niobium(IV) selenide, 2D sheet, +1.5% equibiaxial in-plane strain
functional: DFT-PBE
work function: 5.6 eV

WNbSSe₃, 2D sheet
functional: DFT-r2SCAN
remark: doubtful
work function: 5.6 eV

VS2, sheet, +0.8% biaxial strain in its plane
functional: DFT-PBEsol
remark: doubtful: a missing or small moment may come from starting with too little spin, or none
work function: 5.5 eV

ordered TiS₀.₅Se₁.₅, 2D sheet, -1.5% in-plane uniaxial strain perpendicular to the shortest lattice vector
functional: DFT-r2SCAN
work function: 5.4 eV

PbSiCSn, 2D sheet
functional: RPBE
remark: doubtful
work function: 4.1 eV

carbon, 2D sheet
functional: PW91
work function: 4.3 eV

MoReS₂Se₂, 2D sheet
functional: DFT-PBE
remark: doubtful
work function: 4.7 eV

VAsBr, 2D sheet
functional: HSEsol
remark: doubtful: this k-mesh is coarse for a metal
work function: 5.2 eV

VWS₂Se₂, 2D sheet, +1% in-plane uniaxial strain perpendicular to the shortest lattice vector
functional: DFT-PBEsol
remark: doubtful
work function: 5.8 eV

iron thiogallate, 2D sheet, +0.75% equibiaxial in-plane strain
functional: PBE+rVV10L
work function: 4.3 eV

ReSTe, sheet
functional: DFT-PBEsol
remark: doubtful
work function: 3.9 eV

CuO, sheet, on the lattice of SnO
functional: DFT-PBEsol
work function: 5.8 eV

NbW2S6, sheet, -1% biaxial strain in its plane
functional: r2SCAN+rVV10
work function: 5.9 eV

MoZrS₄, 2D sheet, constrained to the HfZrS₄ lattice
functional: DFT-PBEsol
work function: 5.7 eV

TaSe2, sheet
functional: DFT-PBEsol
work function: 5.4 eV

molybdenum(IV) sulfide, 2D sheet, -1% equibiaxial in-plane strain
functional: r2SCAN+rVV10
work function: 5.9 eV

GeIn₂STe₃, 2D sheet
functional: DFT (LDA)
remark: doubtful
work function: 5.2 eV

ZrSSe, 2D sheet, constrained to the TiSSe lattice
functional: DFT-PBEsol
remark: doubtful
work function: 5.5 eV

copper monoselenide, 2D sheet
functional: DFT (LDA)
work function: 5.8 eV

Mo₂ReS₃Se₃, 2D sheet
functional: r2SCAN+rVV10
remark: doubtful
work function: 4.2 eV

TaW2S5Se, sheet
functional: DFT-r2SCAN
remark: doubtful
work function: 5.9 eV

HfMoS4, sheet, +1.5% biaxial strain in its plane
functional: DFT-PBEsol
work function: 6.2 eV

titanium(III) oxide chloride, 2D sheet
functional: DFT-r2SCAN
work function: 5.2 eV

Hf₂VS₆, 2D sheet
functional: rev-vdW-DF2
work function: 6.0 eV